DFT results

| formula | space group | functional | result |
|---|---|---|---|
| Mg2Sc3Pd4 | P-3m1 | SevenNet-l3i5 (machine-learned potential) | isotropic shear modulus μ (Hill approximation) 13.93 GPa; VRH Young's modulus 39.40 GPa; elastic stiffness constant C11 118.8 GPa; elastic stiffness constant C12 83.95 GPa; elastic stiffness constant C13 44.53 GPa; elastic stiffness constant C33 112.2 GPa |
| In2AuCu3Ir2Sc8 | Pm | SevenNet-l3i5 (machine-learned potential) | isotropic shear modulus μ (Hill approximation) 19.23 GPa; VRH Young's modulus 53.71 GPa; ω_max(Γ) of the simulation cell 238.6 cm^-1; ΔE_mix vs. R-3m Sc4IrCu2In and R-3m Sc4IrAu2In -9.596 meV per atom; Poisson's ratio (Voigt–Reuss–Hill average) 0.397; polycrystalline longitudinal sound velocity 3.890 km s⁻¹ |
| La4Si3 | I-43d | PBEsol | isotropic shear modulus μ (Hill approximation) 31.39 GPa; VRH Young's modulus 78.87 GPa; elastic stiffness constant C11 105.7 GPa; elastic stiffness constant C12 28.07 GPa; elastic stiffness constant C44 27.24 GPa; Poisson's ratio (Voigt–Reuss–Hill average) 0.256 |
| CuScBaSe3 | Cmcm | MACE-MPA-0+D3(BJ) (machine-learned potential) | isotropic shear modulus μ (Hill approximation) 31.81 GPa; VRH Young's modulus 79.61 GPa; Poisson's ratio (Voigt–Reuss–Hill average) 0.251 |